Simulation summary

| formula | space group | case | theory | remark | result |
|---|---|---|---|---|---|
| trigonal Fe7RhNi2 | P3m1, trigonal | - | DFT-PBEsol | doubtful | net spin moment 0.47 μB/atom |
| cubic Mg2RuH6 | Fm-3m, cubic | at 12 GPa | DFT-r2SCAN | - | volume per atom 7.1 Å³/atom |
| orthorhombic InGa4P2As3 | Imm2, orthorhombic | - | DFT-PBEsol | - | heat of formation -0.30 eV per atom |
| monoclinic SrLaAsSe | C2, monoclinic | - | DFT-PBEsol | - | heat of formation -1.73 eV per atom |